Within r2SCAN meta-GGA, Mn3Co5 in Pmm2 is found to have a density of states within about 0.2 eV of the Fermi level of 1.310 states/eV per atom, a spin polarisation near the Fermi level of -14.76 % and a largest spin moment on one atom of 2.955 μB. Within PBEsol+SOC, tetragonal Fe2Pd5Ni2Si in P4/mmm is found to have a density of states within about 0.2 eV of the Fermi level of 1.075 states/eV per atom, a largest spin moment on one atom of 2.926 μB and a largest orbital moment on one atom, in size of 0.087 μB. Within AM05, orthorhombic VNi5 in Cmmm (-3% uniaxial strain parallel to [001]) is found to have a density of states within about 0.2 eV of the Fermi level of 1.107 states/eV per atom. monoclinic HfW2Sn in P2_1/m was studied in TM, where its density of states within about 0.2 eV of the Fermi level equals 0.518 states/eV per atom. rhombohedral Pb2IrBiO6 in R-3 was studied in r2SCAN meta-GGA, where its density of states within about 0.2 eV of the Fermi level equals 0.515 states/eV per atom, its shear modulus (Hill average) equals 44.98 GPa, its Young's modulus (Hill average) equals 119.8 GPa, its Poisson's ratio (Hill average) equals 0.332, its longitudinal speed of sound in a polycrystal equals 4.133 km/s and its transverse speed of sound in a polycrystal equals 2.074 km/s. Within DFT-LDA, Ba2CoCuN in P4/mmm is found to have a density of states within about 0.2 eV of the Fermi level of 0.443 states/eV per atom. monoclinic PtSeTe in C2/m was studied in DFT-LDA, where its density of states within about 0.2 eV of the Fermi level equals 0.393 states/eV per atom. rhombohedral Pd2NiSn4 in R-3m (+1.5% uniaxial strain parallel to [1-100]) was studied in HSE06 hybrid DFT, where its density of states within about 0.2 eV of the Fermi level equals 0.290 states/eV per atom, its energy relative to the unstrained cell equals 1.104 meV/atom and its uniaxial stress, positive in tension equals 1.043 GPa. Within TM, tetragonal Rh3IrAl4 in P4/mmm ((110) in-plane biaxial strain of +2%, no out-of-plane cell relaxation) is found to have a density of states within about 0.2 eV of the Fermi level of 0.319 states/eV per atom. NbWMoTe6 in P3m1 was studied in DFT-LDA, where its density of states within about 0.2 eV of the Fermi level equals 0.369 states/eV per atom. Within r2SCAN+rVV10, trigonal GeC in P3m1 (biaxial ε_∥ = -1%, (0001) plane) is found to have a density of states within about 0.2 eV of the Fermi level of 0.178 states/eV per atom, an energy relative to the unstrained cell of 2.839 meV/atom and a mean in-plane stress, positive in tension of -3.381 GPa. Ni3Au2CuSn2 in Pm (+2.4% uniaxial strain along [100]) was studied in r2SCAN meta-GGA, where its density of states within about 0.2 eV of the Fermi level equals 0.535 states/eV per atom, its energy relative to the unstrained cell equals 1.975 meV/atom and its uniaxial stress, positive in tension equals 1.603 GPa.